Calculations on an O atom (bonded to 2 In and 2 Zn; 2.59 Å from the defect) at an O vacancy holding one H (charge +1; as H on metal; the missing O was bonded to 2 In and 1 Zn; nearest metals In at 1.8 Å, Zn at 1.9 Å, In at 2.1 Å, In at 3.3 Å and Zn at 3.4 Å) in In-Ga-Zn oxide (amorphous, 3:1:1 metal atomic ratio) with LAK on r2SCAN geometries (remark: such values missed their lab check; a learned potential made the glass; includes a lasting rearrangement of the glass; the sign means little, as η is near 1) yield a ¹⁷O NMR quadrupolar coupling parameter C_Q of -2.23 MHz. With LAK on r2SCAN geometries, we obtain for Si<sub>3</sub>Ge (P-4m2 phase) in which phosphorus substitutes for 0.694% of the silicon (2.5×10²⁰ P atoms per cubic centimeter) (ordered alloy, periodic array of neutral dopants, site beside 4 Si, at the undoped r2SCAN lattice, site symmetry -42m, no spin-orbit coupling) (remark: the same calculation in HSE06 missed its lab check; another form is close in energy, and other methods may prefer it; the sampled k-points may miss some valleys) a m*<sub>opt</sub> (undoped host + jellium, same electron concentration) of 0.450 m_0 and an intraband plasma frequency of the pure host at equal electron doping with a homogeneous neutralizing background of 0.877 eV. Calculations on the reaction O-H* + AlMe2(OiPr) → O-AlMe(OiPr)* + CH4 (AlMe2(OiPr) = isopropoxodimethylaluminium) at a full inhibitor layer of acetic acid (bound by AcOH + OH* → C2H3O2* + H2O; 5.4 per nm²), less one molecule per cell, on amorphous Al<sub>2</sub>O<sub>3</sub> surface bearing 7.2 OH groups per nm² (10 Pa gas pressure, 1.11 nm² cell) with transition-state theory on ωB97M-V//r2SCAN+rVV10 (remark: not checked against measurements; one patch of a glass that a learned potential made; the reference layer relaxed to a lower form; the slab has a lower form; with estimated vibrations) yield an Arrhenius activation energy referenced to the adsorbed state at 250 °C of 1.55 eV, a lg(k/s⁻¹) for the reaction starting from the adsorbed state, 250 °C of -1.4, a base-10 logarithm of the reverse rate coefficient in s⁻¹ at 250 °C of 5.5 and a log10 of the probability of reaction per gas-surface collision at 250 °C of -6.6. With r2SCAN+rVV10 on rescaled rev-vdW-DF2 geometries, we obtain for Ti substituting for one Mo atom at a depth of 4.6 Å in Mo(100) (remark: the same calculation in rev-vdW-DF2 missed its lab check on pure metals) a formation energy of substitutional Ti on the Mo site (referenced to the elemental solids) of -0.55 eV.